Calculated properties

Calculations on the C–Au complex (C_{Si}–Au_{Si}) in elemental silicon (Si) (charge 0, Cs but nearly C3v symmetry, atom: the defect's C, with 3 Si and 1 Au as neighbours) with r²SCAN yield an on-site force constant (stiffest axis, with all other atoms held) of 16.1 eV/Å², an on-site force constant (middle axis, with all other atoms held) of 15.7 eV/Å² and an on-site force constant (softest axis, with all other atoms held) of 10.2 eV/Å².
With r²SCAN, we obtain for Al on Si's site next to Mg on Si's site in alpha-quartz SiO2 in P3221 (charge -1, C1 symmetry, atom: the defect's O, with 1 O, 1 Si and 1 Mg as neighbours) an on-site force constant (stiffest axis, with all other atoms held) of 34.6 eV/Å², an on-site force constant (middle axis, with all other atoms held) of 17.5 eV/Å² and an on-site force constant (softest axis, with all other atoms held) of 4.80 eV/Å².
With r²SCAN, we obtain for the O–P complex (O_{i}–P_{Si}) in 4H-carborundum (4H polytype, charge +1, C1 symmetry, atom: the defect's O, with 1 C and 2 Si as neighbours) (remark: the defect has a further local mode, which wasn't calculated) an on-site force constant (stiffest axis, with all other atoms held) of 64.4 eV/Å², an on-site force constant (middle axis, with all other atoms held) of 14.6 eV/Å² and an on-site force constant (softest axis, with all other atoms held) of 4.18 eV/Å².
With r²SCAN, we obtain for the Mg–C complex (Mg_{Hf}–C_{O}) in monoclinic hafnium dioxide (charge -2, at a 3-fold site of O, C1 symmetry, atom: the defect's C, with 1 O and 3 Hf as neighbours) an on-site force constant (stiffest axis, with all other atoms held) of 24.9 eV/Å², an on-site force constant (middle axis, with all other atoms held) of 10.7 eV/Å² and an on-site force constant (softest axis, with all other atoms held) of 8.67 eV/Å².
With r²SCAN, we obtain for the H–F complex (H_{i}–F_{N}) in gallium mononitride (GaN) (charge +1, C1 symmetry, atom: the defect's F, with 2 Ga and 1 H as neighbours) an on-site force constant (stiffest axis, with all other atoms held) of 13.4 eV/Å², an on-site force constant (middle axis, with all other atoms held) of 9.62 eV/Å² and an on-site force constant (softest axis, with all other atoms held) of 1.24 eV/Å².
With r²SCAN, we obtain for the H–Al complex (H_{i}–Al_{Ga}) in indium gallium zinc oxide (InGaZnO4) in #10 (Ga and Zn ordered in rows, charge +1, C1 but nearly Cs symmetry, atom: the defect's Al, with 5 O and 1 H as neighbours) an on-site force constant (stiffest axis, with all other atoms held) of 27.5 eV/Å², an on-site force constant (middle axis, with all other atoms held) of 24.2 eV/Å² and an on-site force constant (softest axis, with all other atoms held) of 12.2 eV/Å².
Calculations on B on Si's site next to Si on N's site in β-Si3N4 in P63/m (charge +2, C1 symmetry, atom: the defect's B, with 3 N and 1 Si as neighbours) with r²SCAN yield an on-site force constant (stiffest axis, with all other atoms held) of 43.4 eV/Å², an on-site force constant (middle axis, with all other atoms held) of 27.7 eV/Å² and an on-site force constant (softest axis, with all other atoms held) of 13.8 eV/Å².
With r²SCAN, we obtain for the H–C complex (H_{i}–C_{O}) in alpha-aluminium oxide (charge +3, C1 symmetry, atom: the defect's H, with 1 C and 1 Al as neighbours) an on-site force constant (stiffest axis, with all other atoms held) of 38.2 eV/Å², an on-site force constant (middle axis, with all other atoms held) of 8.93 eV/Å², an on-site force constant (softest axis, with all other atoms held) of 5.49 eV/Å² and a harmonic zero-point energy with H less that with D of 105 meV.